Simulation summary

| crystal | space group | system | functional | calculated energy band gap [eV] | observed |
|---|---|---|---|---|---|
| tetragonal Ti8N5 | P-4m2 | - | PBEsol | 0.0 | - |
| tetragonal LiInSnO4 | P4122 | - | HSE06 | 3.2 | - |
| tetragonal Mg23HgZn8Te32 | P-42m | - | HSEsol | 2.6 | - |
| monoclinic SO3 | P21/c | - | HSE06 | 7.5 | - |
| triclinic Ba17MnCr12S36 | P1 | - | HSE06 | 1.6 | - |
| monoclinic Bi3SbTe6 | P21/m | - | evGW0 | 1.1 | - |
| chalcopyrite ZnSnP2 | I-42d | - | G0W0 with spin-orbit coupling | 1.6 | band gap = 1.66 eV (298 K, direct) |
| Bi2Au4O5 | Pnna | - | HSE06 | 1.9 | - |
| orthorhombic TiRh3Zn2 | Cmmm | - | r2SCAN | 0.0 | - |
| Li2Se2 | P-1 | - | HSE06 with spin-orbit coupling | 1.5 | - |
| orthorhombic Na2AuSb | Cmcm | - | r2SCANh | 0.9 | - |
| zinc-blende GaN | F-43m | no spin | r2SCAN | 2.1 | GaN (cubic, F-43m): band gap = 3.3 eV |
| triclinic PbZn15Si8O32 | P1 | - | r2SCANh | 3.5 | - |
| cubic Sr2OsH6 | Fm-3m | - | r2SCAN | 2.8 | - |
| triclinic Ba16GaAl31O64 | P1 | - | HSE06 | 5.8 | - |
| orthorhombic PdSe2 | - | - | r2SCAN+rVV10 | 0.0 | band gap = 0.4 eV (distorted pyrite-type orthorhombic) |